Computed values

With PBEsol ΔSCF on r2SCAN+rVV10 geometries, we obtain for a surface Hf atom (bonded to 6 O, and to N of the adsorbate; 1.8 Å below the adsorbate-free surface's top heavy atom) beside the adsorbed product of the step O-Hf(NEtMe)3* → O-HfH(NEtMe)2* + MeN=CHMe (earlier: Hf(NEtMe)4 binds at O-H and loses NEtMe as HNEtMe) on OH-terminated m-HfO₂(1̄11) (terminal OH: 2.3 nm⁻², bridging OH: 2.3 nm⁻²) (at a coverage of 0.76/nm²) (remark: its lab check passed, but had no case like this; the product may have lower forms; less sure for a transition metal in a compound) a Hf 4f7/2 core-level shift with respect to the substrate line of 0.01 eV.